Crystal; Case; Functional; Remark; Result
reaction of TaF5 with CH3OH to form Ta(CH3O)F4 and HF in the gas phase; -; PW6B95-D3(BJ)//ωB97X-D3(BJ); "the same calculation in ωB97M-V missed its lab check on activation energies; the saddle lies below the separated products"; activation enthalpy at 298 K relative to the separated reactants on the singlet surface -7.2 kJ mol⁻¹
dissociation of adsorbed SiBrCl3 into adsorbed SiCl3 and Br on Si/Ti-terminated C54 TiSi2(131) (a < b < c setting); -; rev-vdW-DF2; "this method missed its lab check; no saddle was found on the path"; "maximum energy along the proposed reaction path, relative to the adsorbed reactant 0.01 eV; E_max(proposed path) − E(gas-phase reactant) -0.92 eV"
amorphous indium gallium zinc oxide with an atomic ratio of In:Ga:Zn = 4:2:3; "O atom (bonded to 2 In and 2 Zn; 3.89 Å from the defect) at interstitial H (charge -1; as H on metal; nearest metals In at 1.9 Å, In at 2.1 Å, In at 3.0 Å, Zn at 3.3 Å and Ga at 3.6 Å)"; LAK on r²SCAN geometries; "such values missed their lab check; a learned potential made the glass; usually not the lowest form at this charge; the sign means little, as η is near 1"; ¹⁷O QCC (C_Q) -1.89 MHz
gaseous OsO⁺; sextet, cation of: osmium monoxide; ωB97X-D3(BJ); a ground state's spin is unsure; r(Os-O) 1.714 angstrom